junction between PbTiO3 and SrSnO3 (substrate: GdScO3(001)); a dielectric-dependent hybrid+SOC; hole barrier from the first layer into the second 1.84 eV; calculated first layer's gap 2.42 eV; calculated second layer's gap 4.50 eV
junction between Al0.625Ga0.375N and AlN (substrate: Al0.3125Ga0.6875N(10−10)); HSE06+SOC (remark: this method failed a lab check: barrier for holes); hole barrier from the first layer into the second 0.291 eV
junction between β-Al0.5Ga1.5O3 and β-Al1.25In0.5Ga0.25O3 (substrate: β-Al1.25In0.5Ga0.25O3(−201)); a dielectric-dependent hybrid+SOC (remark: this method failed a lab check: barrier for holes); hole barrier from the first layer into the second -0.0388 eV
junction between Si0.40625Ge0.59375 and Si0.5Ge0.375Sn0.125 (substrate: Si0.40625Ge0.59375(110)); HSE06+SOC; hole barrier from the first layer into the second -0.176 eV; calculated first layer's gap 0.967 eV
Al0.5625Ga0.4375N/Al0.125Ga0.875N on GaN(0001); HSE06+SOC (remark: this method failed a lab check: barrier for holes); hole barrier from the first layer into the second -0.233 eV
junction between Sr0.5Ca0.5SnO3 and Ba0.5Pb0.5ZrO3 (substrate: Sr0.5Pb0.5Hf0.5Sn0.5O3(001)); a dielectric-dependent hybrid+SOC; hole barrier from the first layer into the second -1.31 eV; calculated first layer's gap 4.30 eV; calculated second layer's gap 4.17 eV
junction between In0.25Ga0.75N and Al0.375Ga0.625N (substrate: GaN(0001)); HSE06+SOC (remark: this method failed a lab check: barrier for holes); hole barrier from the first layer into the second 0.499 eV
junction between In0.125Ga0.875N and GaN (substrate: Al0.5Ga0.5N(0001)); HSE06+SOC (remark: this method failed a lab check: barrier for holes); hole barrier from the first layer into the second 0.166 eV
junction between NaTaO3 and NaSbO3 (substrate: SrTiO3(001)); a dielectric-dependent hybrid+SOC; hole barrier from the first layer into the second 0.370 eV; calculated first layer's gap 4.45 eV; calculated second layer's gap 3.31 eV
junction between PbGeO3 and NaSbO3 (substrate: LaAl0.5Ga0.5O3(001)); a dielectric-dependent hybrid+SOC; hole barrier from the first layer into the second 1.81 eV; calculated first layer's gap 0.807 eV; calculated second layer's gap 3.76 eV
junction between CaSnO3 and NaSbO3 (substrate: LSAT(001)); a dielectric-dependent hybrid+SOC; hole barrier from the first layer into the second 0.226 eV; calculated first layer's gap 5.33 eV; calculated second layer's gap 3.63 eV
junction between β-Al0.5Ga1.5O3 and β-AlGaO3 (substrate: β-Al0.5Ga1.5O3(010)); a dielectric-dependent hybrid+SOC (remark: this method failed a lab check: barrier for holes); hole barrier from the first layer into the second 0.0611 eV
Ca0.5Pb0.5SnO3/CaSnO3 on TbScO3(001); a dielectric-dependent hybrid+SOC; hole barrier from the first layer into the second 1.57 eV; calculated first layer's gap 3.46 eV; calculated second layer's gap 5.01 eV
junction between β-Al0.5In0.25Ga1.25O3 and β-Al1.5Ga0.5O3 (substrate: β-Al0.5Ga1.5O3(−201)); a dielectric-dependent hybrid+SOC (remark: this method failed a lab check: barrier for holes); hole barrier from the first layer into the second 0.586 eV
junction between NaTa0.25Sb0.75O3 and PbTiO3 (substrate: SrHf0.25Ti0.75O3(001)); a dielectric-dependent hybrid+SOC; hole barrier from the first layer into the second -1.71 eV; calculated first layer's gap 3.98 eV; calculated second layer's gap 2.44 eV
junction between ZnTe and InP (substrate: InAs0.3125P0.6875(110)); HSE06+SOC; hole barrier from the first layer into the second 0.436 eV; calculated first layer's gap 2.01 eV; calculated second layer's gap 1.23 eV